{"compound": "diphosphorus triselenide", "space_group": "C2/m, no. 12", "method": "PBEsol+D3(BJ)", "remark": "doubtful: the gap is so narrow that the bands may be inverted", "electron effective mass [m_e]": 0.23}
{"compound": "SnGe2Si9", "space_group": "P31m, no. 157", "method": "r2SCAN meta-GGA", "electron effective mass [m_e]": 0.28}
{"compound": "SnGeBi4Te8", "space_group": "C2/m, no. 12", "method": "rev-vdW-DF2", "electron effective mass [m_e]": 0.12}
{"compound": "δ-GaSe", "space_group": "P63mc", "system": "sheet, 1 layer", "method": "GLLB-SC", "electron effective mass [m_e]": 0.17}
{"compound": "LaAlTa2O8", "space_group": "Cm, no. 8", "method": "r2SCAN meta-GGA", "electron effective mass [m_e]": 1.04}
{"compound": "Ba2BiSbO4Cl2", "space_group": "Amm2, no. 38", "method": "r2SCAN meta-GGA", "electron effective mass [m_e]": 0.79}
{"compound": "BiSbSeTe2", "space_group": "P2/m", "system": "sheet, 2 layers", "method": "PBE+D3(BJ)", "electron effective mass [m_e]": 0.08}
{"compound": "MgCdCr4Se8", "space_group": "F-43m, no. 216", "method": "DFT (PBEsol)", "electron effective mass [m_e]": 0.23}